| compound | symmetry | system | theory | remark | computed band gap [eV] |
|---|---|---|---|---|---|
| monoclinic TlZnB5O10 | P21/c, no. 14 | - | HSE06 | - | 3.66 |
| rhombohedral CaIn(OH)S2 | R-3m, no. 166 | - | HSE06+D3 | - | 2.97 |
| rhombohedral CsNdSe2 | R-3m, no. 166 | - | r²SCAN+rVV10 | 4f levels left out | 2.08 |
| TlGaO2(OH)2 | Pnma | - | HSE06+D3 | - | 2.52 |
| tetragonal GaAlTeO6 | P42nm, no. 102 | - | HSE06 | - | 3.69 |
| tetragonal Ba2HfS4 | I4/mmm, no. 139 | - | HSE06 | - | 1.63 |
| monoclinic aluminium tetraoxycarbide | P21, no. 4 | - | r²SCANh | - | 3.62 |
| CuMg23Mo7ReN32 | Cm | - | r²SCANh | - | 2.63 |
| TlIn7Ga16N24 | Pm | - | HSE06 | - | 2.06 |
| La7Cu8GaO16 | C2/m | - | r²SCANh | - | 3.30 |
| monoclinic Hg3SeS2 | Cc, no. 9 | - | r²SCAN+rVV10 | - | 0.00 |
| tetragonal CdZn3Sn4N8 | P-4, no. 81 | - | HSE06 | - | 1.03 |
| orthorhombic Bi2SeS2 | Pnma, no. 62 | - | vdW-DF-cx | - | 0.89 |
| orthorhombic AgHBrF | Cmc21, no. 36 | - | HSE06 | - | 2.98 |
| hexagonal Mn2Ge | P63/mmc, no. 194 | - | r2SCAN | - | 0.00 |
| orthorhombic YbPtZnGa | Pnma, no. 62 | - | r2SCAN | - | 0.00 |
| monoclinic Ag2Mg7SnTe10 | P2, no. 3 | - | HSE06 | - | 1.09 |
| tetragonal SnGeSi8 | I-4, no. 82 | - | HSE06 | - | 1.11 |
| orthorhombic Zr3SnO | Cmcm, no. 63 | - | r2SCAN | - | 0.00 |
| Ruddlesden-Popper Sr3Fe2O6 | I4/mmm, no. 139 | - | r2SCAN | - | 1.85 |
| rhombohedral Al2SeS | R3m, no. 160 | - | DD-r²SCANH with spin-orbit coupling | - | 2.77 |
| orthorhombic Li2NdAgOTeS | Pmmn, no. 59 | - | HSE06 | 4f levels left out | 2.59 |
| Rb6In2NHS5 | P1 | start: r²SCAN | GW (G₀W₀@r²SCAN) | - | 3.72 |
| AgCuZnSiS4 | I-4 | - | HSE06 | - | 2.80 |